1. Pca2₁ HfO<sub>2</sub> with 3.12% Mg on cation sites, compensated by vacancies on 1.56% of O sites, Hf<sub>31</sub>MgO<sub>63</sub> SQS (one configuration), (111) film strained biaxially by -3%, collective polarization reversal, anions crossing the cation planes, Pbcm-mediated: r2SCAN+rVV10 (remark: this method missed its lab check; real films switch at far lower fields) intrinsic E<sub>c</sub> from the steepest slope of the path (forward) 15.5 MV/cm, intrinsic switching field from the maximum slope of the energy path, backward 16.5 MV/cm
2. InGaZnO4 (P2/m), Sb on Ga's site, Ga and Zn ordered in rows, charge +2, atom: Zn with 5 O at 1.93 to 2.46 Å, 3.3 Å from the defect: r2SCAN ground-state partial charge on zinc from Bader analysis 1.32 e, Δq<sub>Bader</sub>(Zn) relative to the pristine bulk -0.01 e
3. amorphous indium-zinc oxide (1:3 In:Zn), O atom (neighbours Zn at 2.08 Å (which has 4 O), Zn at 2.14 Å (4 O), In at 2.14 Å (5 O), Zn at 2.18 Å (5 O), In at 2.21 Å (4 O); 2.56 Å from the defect) at an O vacancy holding one H (charge +1; as H on metal; the missing O was bonded to 2 In and 2 Zn; nearest metals Zn at 1.8 Å, In at 2.2 Å, In at 2.4 Å, Zn at 2.6 Å and Zn at 3.0 Å): LAK on r2SCAN geometries (remark: such values missed their lab check; a learned potential made the glass) ¹⁷O NMR quadrupolar coupling parameter C_Q 1.15 MHz, η<sub>Q</sub> 0.55
4. gaseous HfHCl2, name: dichlorohydridohafnium: ωB97M-V//ωB97X-D3(BJ) change in cation energy upon geometry optimization from the neutral structure -0.42 eV, change in anion energy upon geometry optimization from the neutral structure 0.00 eV
5. amorphous In-Ga-Zn oxide (In:Ga:Zn = 1:2:1), Ga atom (neighbours O at 1.83, 1.85, 1.85 and 1.85 Å; nearest metal In at 2.99 Å; 2.72 Å from the defect) at interstitial H (charge 0; as H on metal; nearest metals Zn at 1.9 Å, Ga at 2.7 Å, Ga at 3.0 Å, Ga at 3.2 Å and Zn at 3.4 Å): r2SCAN (remark: a learned potential made the glass; the structure isn't a minimum in HSE06; this form is never the stable one in HSE06) s-orbital spin population in the atom's PAW sphere -0.001 electrons, p contribution to the atom's net spin in its projector augmented-wave (PAW) sphere -0.002 electrons, d contribution to the atomic spin moment inside the PAW sphere 0.002 electrons
6. diamond (carbon), O<sub>i</sub>, BTE-RTA at 300 K, neutral defect density of 1e20 cm^-3: PBEsol (partly with r2SCAN force constants) + T-matrix and Boltzmann transport (remark: the same calculation in r2SCAN missed its lab check; from a small supercell, whose images affect the defect strongly) frequency at which the cumulative κ<sub>L</sub> reaches 50% of its total 7.9 THz, cutoff phonon mean free path for 50% accumulation of κ<sub>lat</sub> 990 nm
7. free-standing (110) film of 10 cation layers cut from zinc blende (F-43m) AlN, indices based on a 4.4 × 4.4 × 4.4 Å unit cell, bare surfaces: r2SCAN+rVV10 (remark: not checked against measurements; the k-mesh can miss a band edge) mean ionization potential (IP) of the top and bottom surfaces 5.87 eV, electron affinity averaged over both surfaces 2.62 eV, calculated energy gap (counting any surface states) 3.25 eV
8. the reaction Ta(HI)NI3* → TaNI3* + HI* on N-terminated ε-TaN(10-11): harmonic transition-state theory on rev-vdW-DF2 (remark: this method missed its lab check on barriers; the path may rise further; only an estimate, as no saddle converged) log10 of the rate constant of the forward reaction in s⁻¹ at 200 °C 12.2, log10 of the rate constant of the forward reaction in s⁻¹ at 300 °C 12.2, log10 of the rate constant of the forward reaction in s⁻¹ at 400 °C 12.2, log10 of the reverse reaction rate per site in s⁻¹ at unit coverages and 300 °C -4.5
9. clean copper (111) surface, full inhibitor layer of aniline (bound by aniline → C6H6N* + ½ H2), 1.48 nm² slab cell, inhibitor loading 5.4 molecules/nm²: optB88-vdW//r2SCAN+rVV10 (remark: r2SCAN+rVV10 missed its lab check on layers' densities and losses; the full layer is unfavourable at 200 °C and 100 Pa) mean per-molecule reaction energy (ΔE) -0.22 eV, re-adsorption reaction energy of the least strongly bound molecule 0.06 eV
10. unsupported (010) nanosheet comprising 6 cationic layers of orthorhombic Pbcn-Hf<sub>0.5</sub>Zr<sub>0.5</sub>O<sub>2</sub>, indices in the a, b, c = 4.9, 5.7, 5.2 Å setting, Hf/Zr alternating plane by plane, after adsorption of 1 H<sub>2</sub>O per side per 26 Å² cell: one-shot HSE06 on r2SCAN+rVV10 orbitals and geometries (remark: not checked against measurements; it may have no barrier to the lower form; sensitive to the arrangement of H; only metastable; the k-mesh can miss a band edge) electron affinity (EA) from the bulk conduction band minimum, higher-vacuum-level face 2.21 eV, bulk-referenced electron affinity (lower-vacuum-level side) 1.82 eV
11. amorphous In-Ga-Zn oxide (In:Ga:Zn = 4:2:3), O atom (neighbours Zn at 1.94 Å (which has 4 O), Ga at 2.06 Å (5 O), Zn at 2.12 Å (5 O), In at 2.30 Å (5 O); 3.25 Å from the defect) at an O vacancy (charge 0; the missing O was bonded to 3 In and 1 Zn; nearest metals In at 1.8 Å, Zn at 1.8 Å, In at 2.5 Å, In at 3.1 Å and Zn at 3.6 Å), 1 eV broadening, energy scale calibrated to ZnO's measured peak: r2SCAN with a full core hole (remark: such values missed their lab check; a learned potential made the glass) O K-edge absorption threshold (taken at a cross-section of 0.25 Mb) 531.41 eV, centroid energy of the O K-edge absorption spectrum between 528 and 548 eV 538.43 eV, O K-edge NEXAFS peak position (1st of 2) 534.3 eV, hν at the 2nd of 2 O K-edge absorption maxima 541.9 eV
12. wurtzite zinc monoxide (P6<sub>3</sub>mc), Ag<sub>Zn</sub>, spin-polarized, total moment 2 μB at charge state +1 and 1 μB at charge state 0: DD-r2SCAN (remark: such values missed their lab check) emission linewidth at 0 K for electron capture by the +1 charge state 0.35 eV
13. silicon (100) surface in the 2×1 reconstruction with one hydrogen atom at each end of every dimer, etch step (*Si)2(*SiH)SiH + HCl(g) → (*Si)2SiHCl + *SiH2 (HCl breaking the Si-Si dimer bond; biaxially strained by -2%), 1.14 nm² supercell: HSE06-D3(BJ)//r2SCAN+rVV10 (remark: not checked against measurements) energy of adsorption before reaction (negative = favourable) -0.18 eV, E(product) − E(separated reactants) -0.88 eV
14. gas-phase reaction TiH(NEt2)3 → Ti(NEt2)2 + HNEt2: transition-state theory on r2SCAN-D4//PBE0-D3(BJ) (remark: not checked against measurements; the saddle lies below the separated products; the program warned about an electronic state; the products need a change of spin) base-10 logarithm of the high-pressure limiting rate constant (in s⁻¹) at 200 °C -9.5, base-10 logarithm of the high-pressure limiting rate constant (in s⁻¹) at 300 °C -5.5, base-10 logarithm of the high-pressure limiting rate constant (in s⁻¹) at 400 °C -2.6
15. aqueous reaction Si(NHSiH<sub>3</sub>)<sub>2</sub>(NH<sub>2</sub>)-NH<sub>2</sub> + HF<sub>2</sub>⁻ (Si–N scission, SiN_x cluster model), with 3 extra explicit water molecules and 1 M etchant, via an associative route other than the lowest route identified: PBE0-D3(BJ)/SMD//B3LYP-D4 (remark: this method missed its lab check; ωB97M-V's Si-N barriers are far below those from measured etch rates) effective activation Gibbs energy at 25 °C (maximum rise above the lowest preceding minimum, reactants included) 41.8 kJ mol⁻¹
16. electron-impact ion-pair formation from gas-phase SnF<sub>2</sub>(NH<sub>2</sub>)<sub>2</sub> producing SnF<sub>2</sub>(NH<sub>2</sub>)⁻ and NH<sub>2</sub>⁺: CCSD(T)//ωB97X-D3(BJ) (remark: not checked against measurements) thermochemical threshold at 0 K 11.03 eV
17. Pt6 cluster on Ru(0001), prior to any reaction with the substrate: RPBE (remark: the same calculation in r2SCAN+rVV10 missed its lab check; a larger cell may hold a lower, longer shape) energy of the heaped or upright form less the flat-lying form 1.32 eV
18. gas-phase dissociative electron attachment e⁻ + TeH(NHMe) → Te(NHMe) + H⁻: PBE0-D3(BJ)//ωB97X-D3(BJ) (remark: not checked against measurements) thermochemical threshold at 0 K 1.88 eV
19. cobalt disilicide (Fm-3m), self-supporting film (orientation (111), thickness 1.23 nm), 12 atomic layers, Si termination top and bottom, bulk-truncated d<sub>12</sub>(Si–Co) = 0.77 Å, ordered H adatoms (8.2 nm⁻²) on the top face only, 300 K, I ∥ [10-1]: RPBE on rescaled r2SCAN geometries (remark: not checked against measurements) width-normalized ballistic conductance 11.2 G₀/nm, Sharvin conductance per unit cross section G<sub>Sh</sub>/A 0.700 ×10¹⁵ S/m², ballistic conductance per unit area normalised by its bulk value 0.893, conductivity normalised by its bulk value at the same constant τ 0.682, ballistic conductance ratio G/G<sub>clean</sub> (same crystallographic direction) 0.838
20. Ir(111)/Mo(110)/Ir(111) heterostructure (fcc/bcc/fcc, 7 atomic planes of Mo), stack listed bottom to top, 15:14:15 surface unit cells, maximum strain 1.4%, twist between close-packed rows of successive crystals 11° then 11°, leads aligned: PBEsol + Landauer transport (remark: the same calculation in r2SCAN missed its lab check on sharp joins of pure metals; an idealized interface) ASR (area-specific resistance) 1.65 fΩ m², average reflection probability R 75.9 %, Landauer conductance per unit area 0.4607 ×10¹⁵ S/m²
21. hydrogen-free a-SiOC containing 9 at.% carbon (Si<sub>42</sub>C<sub>10</sub>O<sub>64</sub> cell), one Cl2 molecule, at one cell's limiting aperture, a ring window of 12 Si, 2 C and 10 O atoms, centered 2.88 Å from the closest atom of the undeformed glass, nearest contact Cl–O 2.93 Å: r2SCAN on r2SCAN+rVV10 geometries (remark: not checked against measurements; the glass is a bond-switching model; for the intact gas, which may also react with the glass; the top is approximate, as no saddle converged) gas permeation barrier, taken as the maximum insertion energy along the easiest path through the glass with respect to the free gas 0.17 eV, migration barrier from the lowest-energy site to the highest saddle point on the most favorable path through the glass 0.37 eV
22. a-Ta<sub>2</sub>O<sub>5</sub> with an OH site density of 4.7 sites/nm², tetrakis(dimethylamido)hafnium adsorbed on a full inhibitor layer of (dimethylamino)trimethylsilane (bound by SiMe3(NMe2) + H* → SiC3H9* + C2H7N; 3.9 per nm²), less one molecule per cell,, 1.27 nm² surface unit cell: rev-vdW-DF2//r2SCAN+rVV10 (remark: not checked against measurements; one patch of a glass that a learned potential made; the slab has a lower form) molecular adsorption energy (negative if bound) -0.56 eV
23. dissociative electron attachment to gas-phase P(O)H yielding PH⁻ + O: PBE0-D3(BJ)//ωB97X-D3(BJ) (remark: not checked against measurements) thermochemical threshold at 0 K 4.62 eV
24. reaction Ti(cyclo[CCHCHCHCH])(N(CH3)2)3* → Ti(N(CH3)2)3* + cyclo[CCHCHCHCH]* on Al-terminated γ-TiAl(110): rev-vdW-DF2 (remark: this method puts whole depositions too far uphill) reaction energy relative to isolated adsorbed species, without coadsorbate interactions -0.61 eV
25. TlBi<sub>2</sub> (P6/mmm), r2SCAN-relaxed structure: PBEsol + Boltzmann transport with a constant mean free path (remark: not checked against measurements; without dispersion, so weakly bound layers or chains may lie too far apart; the lattice has imaginary phonons at 295 K in one or more functionals) three-axis average of the transverse orbital MR at a field-mean free path product of 100 T nm 1.6 %, three-axis average of the transverse orbital MR at a field-mean free path product of 1000 T nm 36 %, orbital contribution to the longitudinal magnetoresistance at Bλ = 100 T nm, averaged over x, y and z 0.50 %, orbital contribution to the longitudinal magnetoresistance at Bλ = 1000 T nm, averaged over x, y and z 7.7 %
26. isolated Mn atom on defective free-standing ML GaS (one V_S, upper face), at the site with the largest binding energy: r2SCAN+rVV10 height above the mid-plane of the sheet 0.30 Å, electrons lost by Mn according to Bader charge analysis 0.29 e, local magnetic moment on the Mn atom from Hirshfeld partitioning 2.92 Bohr magnetons, total spin magnetic moment 3 Bohr magnetons, nearest-neighbour Mn–Ga distance 2.34 Å
27. reaction TiI* → Ti* + I* on Si-terminated TiSi(210) (axes b < c < a): optB88-vdW//rev-vdW-DF2 (remark: this method puts whole depositions too far uphill) reaction energy relative to isolated adsorbed species, without coadsorbate interactions 1.04 eV
28. gaseous Ru(allyl)2(CO), name: bis(allyl)(carbonyl)ruthenium: binary-encounter-Bethe (BEB) theory on Hartree-Fock orbitals with an ωB97M-V threshold (remark: not checked against measurements; Hartree-Fock's electronic state may differ from DFT's) total electron-impact ionization cross section at the peak 22.1 Å², electron energy at the ionization cross section maximum 78 eV
29. initially bare Mo(110), after adsorbing 14.3 H per nm², reaction H(g) → H(surface), 0.84 nm² cell: RPBE//r2SCAN+rVV10 (remark: r2SCAN+rVV10 missed its lab check) coverage-averaged reaction energy, 0 → this coverage -2.85 eV
30. β-trisilicon tetranitride (P6<sub>3</sub>/m), Fe<sub>i</sub>, spin-polarized, total moment 3 μB at charge state +1 and 2 μB at charge state 0: HISS (remark: such values missed their lab check) emission bandwidth at 0 K for hole capture by a center of charge 0 0.56 eV
31. layered h-Al<sub>0.67</sub>Sc<sub>0.33</sub>N (constrained flat) with 6.25 cat.% Ca and charge-compensating nitrogen vacancies (2.08% of N sites), cell and ions relaxed to zero stress, single Al<sub>29</sub>Sc<sub>16</sub>Ca<sub>3</sub>N<sub>47</sub> SQS cell: PBEsol (remark: the same calculation in HSE06 missed its lab check) calculated energy gap (counting any defect levels) 0.91 eV
32. Rh_6/TiO<sub>2</sub>(110) (rutile, clean surface), lowest-energy structure found, unreacted with the surface: r2SCAN+rVV10 (remark: this method missed its lab check; depends on the slab's thickness) binding energy per atom relative to isolated adatoms (positive = bound) 1.21 eV, E/atom above the bulk metal 1.93 eV, per-atom atomisation energy of the adsorbed cluster into gas-phase atoms, leaving the clean slab 3.86 eV, dissociation energy into adsorbed 4-atom and 2-atom clusters 1.89 eV, dissociation energy into adsorbed 3-atom and 3-atom clusters 2.35 eV